Simulation summary

CsTl2In3Br6 (space group C2/m) was studied in r2SCAN+rVV10, where its electron m* (∥ b) equals 0.35 m₀, its conduction-band effective mass at 24° from [101] equals 0.38 m₀ and its conduction-band effective mass at 14° from [10−1] equals 0.47 m₀.
SbOF (space group P21/c) was studied in r2SCAN+rVV10, where its conduction-band effective mass at 5° from [10−1] equals 0.60 m₀, its conduction-band effective mass at 4° from [101] equals 0.81 m₀ and its electron m* (∥ b) equals 1.6 m₀.
Within r2SCAN, Ca2ZnP2 (space group P21/c) is found to have an electron m* (∥ b) of 0.73 m₀, a conduction-band effective mass at 14° from [10−1] of 0.78 m₀ and an electron mass 24° off the ab-plane normal of 1.7 m₀.
Within r2SCAN+rVV10, Rb2PbCeSe4 (space group P2/m) is found to have an electron m* (∥ b) of 6.8 m₀.
Fr2NiF4 (space group I4/mmm) was studied in r2SCAN+U, where its electron effective mass in the ab plane equals 5.3 m₀.
FrNH2 (space group P21/m) was studied in r2SCAN, where its conduction-band effective mass at 15° from [10−1] equals 0.29 m₀, its effective electron mass m*e (∥ [101]) equals 0.35 m₀ and its electron m* (∥ b) equals 0.38 m₀.
Al2Zn3S6 (space group R3) was studied in r2SCAN, where its electron effective mass in the ab plane equals 0.25 m₀ and its electron m* (∥ c) equals 0.26 m₀.
Within r2SCAN+rVV10, PuLiKBr6 (space group P-31c) is found to have an electron effective mass in the ab plane of 18 m₀.
Within r2SCAN+rVV10, TlCuSbBr6 (space group C2) is found to have an electron eff. mass (5° off the (100) normal) of 7.4 m₀, a me* at 5° from c of 20 m₀ and an electron m* (∥ b) of 47 m₀.
Within r2SCAN+rVV10, Pt2BaSe3 (space group P41212) is found to have an electron effective mass in the ab plane of 1.4 m₀ and an electron m* (∥ c) of 0.50 m₀.
Within r2SCAN+rVV10, PuLiCsBr6 (space group P-31c) is found to have an electron effective mass in the ab plane of 17 m₀.
ZnLiFrTe2 (space group I-4m2) was studied in r2SCAN+rVV10, where its electron effective mass in the ab plane equals 0.18 m₀ and its electron m* (∥ c) equals 0.24 m₀.
Within r2SCAN, Cd3NpO6 (space group R-3) is found to have an electron effective mass in the ab plane of 29 m₀ and an electron m* (∥ c) of 19 m₀.
Within r2SCAN+rVV10, Tl2AuAsBr6 (space group P1) is found to have a conduction-band effective mass at 13° from [10−1] of 0.29 m₀, a conduction-band effective mass at 2° from [101] of 0.63 m₀ and an effective mass of electrons (13° from the normal to the a–c plane) of 0.81 m₀.
Pb5CuSe4O12Cl4 (space group C2/c) was studied in r2SCAN, where its electron m* (∥ b) equals 4.8 m₀.
Within r2SCAN+U, Na3LaMn3O15As3 (space group P63/m) is found to have an electron effective mass in the ab plane of 5.8 m₀ and an electron m* (∥ c) of 1.9 m₀.
Within r2SCAN+rVV10, C5H9O4PS (space group Pna21) is found to have an electron m* (∥ c) of 2.1 m₀, an electron m* (∥ b) of 3.4 m₀ and a me*[100] of 6.4 m₀.
Within r2SCAN, CsNaHgF6 (space group P312) is found to have an electron effective mass in the ab plane of 18 m₀.
Mo2YCaO8 (space group I-4) was studied in r2SCAN+U, where its electron effective mass in the ab plane equals 4.2 m₀ and its electron m* (∥ c) equals 18 m₀.
Within r2SCAN+rVV10, CeLi2Cs2S4 (space group C2/m) is found to have an electron m* (∥ b) of 20 m₀.
Pu2URb3Se6 (space group C2/m) was studied in r2SCAN+rVV10, where its me*[100] equals 5.9 m₀ and its electron m* (∥ b) equals 10 m₀.
ScTmO2Se (space group P21/m) was studied in r2SCAN, where its me* at 8° from c equals 0.60 m₀, its electron eff. mass (8° off the (100) normal) equals 1.0 m₀ and its electron m* (∥ b) equals 1.1 m₀.
Within r2SCAN+rVV10, HgAgCsS2 (space group Cmme) is found to have an electron m* (∥ b) of 0.26 m₀, a me*[100] of 0.44 m₀ and an electron m* (∥ c) of 0.54 m₀.
Eu6SeO12 (space group R-3) was studied in r2SCAN, where its electron effective mass in the ab plane equals 5.1 m₀ and its electron m* (∥ c) equals 20 m₀.